With PET-MAD-S 1.6 (machine-learned potential), we obtain for BeMg3SeTe3 (space group P3m1) (remark: without LO-TO splitting) an ω_max(Γ) of 455 cm-1.
Calculations on Au₂HPS₄ (space group P1) with r2SCAN meta-GGA (remark: without LO-TO splitting) yield an ω_max(Γ) of 2609 cm-1.